Within DFT-r2SCAN, Cs2GeCl2At2 (I4/mmm, #139) (at the lattice parameters of Cs2SnCl2At2) is found to have an elastic constant C13 of 1.64 GPa, an elastic constant C33 of 11.39 GPa, an elastic constant C44 of 2.50 GPa and a Poisson's ratio (Hill average) of 0.237.

HgMoIr2 (P4/mmm, #123) was studied in DFT-PBEsol, where its elastic constant C13 equals 174.6 GPa, its elastic constant C33 equals 329.8 GPa, its elastic constant C44 equals 85.76 GPa, its Poisson's ratio (Hill average) equals 0.318, its longitudinal speed of sound in a polycrystal equals 4.556 km/s and its transverse speed of sound in a polycrystal equals 2.354 km/s.